Computed values

At the RPBE on r2SCAN geometries level, Li dissolved in cubic ScAl (space group #221) (rich limits set by the pure elements or spontaneous vacancies, ignoring other compounds) (remark: the same calculation in r2SCAN missed its lab check; this route is in doubt) shows an equilibrium activation energy of diffusion by Sc vacancies, from its most stable site (Sc-rich) of 3.42 eV, an equilibrium activation energy of diffusion by Al vacancies, from its most stable site (Sc-rich) of 2.99 eV, an equilibrium activation energy of diffusion by Sc vacancies, from its most stable site (Al-rich) of 1.67 eV and an equilibrium activation energy of diffusion by Al vacancies, from its most stable site (Al-rich) of 4.69 eV.